Within DFT (PBEsol), Y2ZrO5 [Cmcm] is found to have a calculated smallest direct gap of 4.363 eV.
ordered Na0.5Li0.5FeP [#99] (ε_biax = -1% in the (001) plane) was studied in PET-MAD-S 1.6 (machine-learned potential), where its volume equals 15.0 Å³ per atom.
Within MACE-MPA-0 (machine-learned potential), GaBNP [#156] is found to have a shear modulus (Hill average) of 59.76 GPa, a Young's modulus (Hill average) of 150.3 GPa, an elastic constant C11 of 197.0 GPa, an elastic constant C12 of 68.67 GPa, an elastic constant C13 of 42.70 GPa and an elastic constant C33 of 229.5 GPa.
Within PET-OMat-S (machine-learned potential), Si6CSn5 [#8] is found to have a lowest optical phonon at the zone centre (negative if imaginary) of 29.46 cm⁻¹.
GaInAlN3 [C2/m] was studied in PET-OMat-S+D3(BJ) (machine-learned potential) (remark: without LO-TO splitting), where its highest zone-center phonon frequency equals 662 cm⁻¹.
HgZrNSb [#156] was studied in PET-MAD-S 1.6 (machine-learned potential) (remark: doubtful: it relaxed to a cell whose proportions differ from the given one's by over 8%), where its volume equals 24.9 Å³ per atom.
Cs2PtAuO6 [Fm-3m] (at 10 GPa) was studied in DFT (r2SCAN), where its density of states within about 0.2 eV of the Fermi level equals 1.010 states/eV per atom.
Within DFT (PBEsol), ordered CdS0.125Se0.875 [#6] ([100]–[001] shear strain: +6.75%) is found to have a mean distance to the nearest neighbour of 2.608 Å, a shortest distance from Se to its first shell of neighbours of 2.625 Å and a longest distance from Se to its first shell of neighbours of 2.659 Å.